* KPN2 [Fd-3m]: PET-MAD-S 1.6 (machine-learned potential) (remark: without LO-TO splitting) ω$_{max}$(Γ) 1324 1/cm
* Al3 As1 In1 Sb3 [Cm, monoclinic]: DFT-r2SCAN calculated band gap 1.18 eV
* Cu2 O4 Sr1 [I4$_1$/a, tetragonal]: DFT-HSE06 calculated smallest valence-to-conduction band gap at the same k-point 2.318 eV
* H2 Se1 Sr2 [I4/mmm, tetragonal]: DFT-r2SCAN calculated band gap 2.65 eV
* Ba3 Cr2 S6 [I4/mmm, tetragonal]: PBEsol+DMFT maximum PM-phase persistent d-shell moment 3.039 Bohr magnetons, largest instantaneous d-shell magnetic moment 3.292 Bohr magnetons
* Hf3NbPd2 [P4mm]: PET-OMat-S (machine-learned potential) G$_{Hill}$ 40.24 GPa, VRH-averaged elastic modulus E 110.1 GPa, c$_{11}$ 192.3 GPa, c$_{12}$ 102.4 GPa, c$_{13}$ 128.6 GPa, c$_{33}$ 149.5 GPa
* K3 La2 S6 Tb1 [C2/m, monoclinic]: DFT-r2SCAN aggregate compressional wave velocity V$_P$ 4.565 km s⁻¹, speed of sound (shear waves, polycrystal) 2.657 km s⁻¹, θ$_D$^el 288.5 K
* Au1 Ba1 Zn2 [R$\bar{3}$m, rhombohedral]: DFT-HSE06 density of states N(E) averaged over approximately E$_F$ ± 0.2 eV 0.504 states/eV per atom, average band velocity magnitude at E$_F$ 6.274 10⁵ m/s, G$_{Hill}$ 14.79 GPa, VRH-averaged elastic modulus E 40.01 GPa, c$_{11}$ 103.2 GPa, c$_{12}$ 43.99 GPa
* Cu2Hg2Sc2TeS5 [P1]: DFT-PBEsol (remark: without LO-TO splitting) ω$_{max}$(Γ) 357 1/cm
* GeO2 [Pna21], -1% uniaxial strain along [100]: DFT-r2SCAN (remark: doubtful: two programs disagree under PBEsol) mean nearest-neighbor separation 1.741 Å, shortest center-to-vertex distance in the O coordination polyhedron 1.741 Å, longest O bond length in the first coordination shell 1.749 Å
* Zn2HgAsI3 [Pm]: PBEsol+D3(BJ) electron band mass 0.14 mₑ
* Ag2 Al1 Cu1 [P4mm, tetragonal]: PET-MAD-S 1.6 (machine-learned potential) (remark: doubtful: it relaxed to a cell whose proportions differ from the given one's by over 8%) V/N 15.1 A^3/atom
* MoSi2-type Au$_2$Al [I4/mmm, tetragonal]: MACE-MPA-0 (machine-learned potential) frequency of the lowest Γ-point optical mode (negative values denote imaginary frequencies) 84.42 1/cm
* rocksalt GaTe, +0.75% (001) biaxial strain: DFT (LDA) density of states N(E) averaged over approximately E$_F$ ± 0.2 eV 0.388 states/eV per atom, average band velocity magnitude at E$_F$ 11.71 10⁵ m/s, elastic strain energy 0.827 meV/atom, average in-plane stress (tensile positive) 0.785 GPa
* Fe2 Hf1 Mn2 P4 Zr1 [C222, orthorhombic]: r²SCAN+rVV10 density of states N(E) averaged over approximately E$_F$ ± 0.4 eV 0.514 states/eV per atom, enthalpy of mixing ΔH$_{mix}$ from the I$\bar{4}$m2 end members ZrMnFeP$_2$ and HfMnFeP$_2$ 0.734 meV/atom
* Ti4RhPd [P4/mmm], -1% biaxial strain in the (001) plane: DFT-PBEsol density of states N(E) averaged over approximately E$_F$ ± 0.2 eV 0.669 states/eV per atom, elastic strain energy 1.751 meV/atom, average in-plane stress (tensile positive) -1.841 GPa
* Mg2CdHg4Se7 [R3m]: DFT-r2SCAN ΔE$_f$ -0.67 eV/atom
* B1 P1 Ta2 [P6$_3$/mmc, hexagonal]: DFT-r2SCAN resistivity ρ at 300 K 18.7 micro-ohm cm
* Ag1 Ca2 I6 Li1 [R3, rhombohedral]: r²SCAN+D4 (remark: doubtful) directionally averaged hole effective mass (harmonic mean) 4.327 mₑ
* Ni1 S2 Se1 Sn1 [C2/m, monoclinic]: r²SCAN+rVV10 ΔE$_f$ -0.39 eV/atom
* Cu2 Ni1 W1 [Pmmm, orthorhombic]: DFT (LDA) (remark: doubtful) average band velocity magnitude at E$_F$ 3.632 10⁵ m/s
* Co1 O2 Se2 Sr2 Zn1 [P3m1, trigonal]: CHGNet 0.3.0+D3(BJ) (machine-learned potential) (remark: not the ground state) c$_{44}$ 23.74 GPa, Poisson's ratio from the Hill-averaged bulk and shear moduli 0.364, aggregate compressional wave velocity V$_P$ 3.937 km s⁻¹, speed of sound (shear waves, polycrystal) 1.822 km s⁻¹, θ$_D$^el 224.8 K
* PbSiGe2 [C2/m], +3% uniaxial strain along [010]: HSEsol calculated band gap 0.00 eV
* Bi1 Cl6 Cs1 Pb1 [P312, trigonal]: TASK electron band mass 1.40 mₑ